DFT results

PbRuLaSi (P2₁/m)
functional: DFT-LDA
density of states N(E) averaged over approximately E_F ± 0.2 eV: 0.430 states/eV per atom

Hf₅Ge₃ (P6₃/mcm), -1.5% equibiaxial strain in (0001), other strain components zero
functional: PET-OMat-S (machine-learned potential)
strain energy per atom: 9.633 meV atom⁻¹
⟨σ_∥⟩ (tension positive): -5.589 GPa

CoIr₂Fe (Pmmn), +1% isotropic strain within the (001) plane
functional: r2SCAN meta-GGA
remark: doubtful
volume: 13 Å^3/atom

Cu₃NaS₂ (R3̄m)
functional: PET-OMat-S (machine-learned potential)
formation energy: -0.3 eV atom⁻¹

silver dimolybdate (P1̄), -2% isotropic strain within the (100) plane
functional: DFT (PBEsol)
remark: doubtful
electron band mass: 2.36 m_0

ordered In₀.₅Ga₁.₅NAs (Cmm2)
functional: PET-OMAD-S (machine-learned potential)
lowest zone-centre optic mode frequency (negative when imaginary): 84.27 1/cm

Ag2MoBr6 (R-3), -0.5% uniaxial strain along [11-20]
functional: HSE06 hybrid DFT
largest local magnetic moment (spin contribution): 1.854 μ_B

Pt₂Fe₅Mn (I4/mmm)
functional: optPBE-vdW
magnetic moment per atom: 2.1 Bohr magnetons per atom

PbCdO₂ (Pmm2), under 8 GPa pressure
functional: rVV10
electron band mass: 0.44 m_0

CuNiRu (Imm2), uniaxially strained by +2.4% along [010]
functional: r2SCAN meta-GGA
volume: 12 Å^3/atom

AuRbCs₄O₂S (P4/mmm)
functional: AM05
remark: without LO-TO splitting
ω_max(Γ): 581 1/cm

SnAg₄La₅ (P4/mmm)
functional: PET-OMAD-S (machine-learned potential)
remark: doubtful: it relaxed to a cell whose proportions differ from the given one's by over 8%; without LO-TO splitting
ω_max(Γ): 133 1/cm